DFT results

Q: What does HSE06-D3//r²SCAN+rVV10 give for HexSH adsorbed on bare Cu2O(111) (coverage 0.81 per nm², intact) (remark: not checked against measurements)?
A: The adsorption energy (negative if bound) is -2.34 eV.

Task: estimate the rev-vdW-DF2//r²SCAN+rVV10 result for iPrOH adsorbed on fluorinated α-Al2O3(0001), with 15.3 bridging F per nm² (coverage 0.73 per nm², intact) (remark: not checked against measurements).
Answer: adsorption energy (negative if bound) -0.27 eV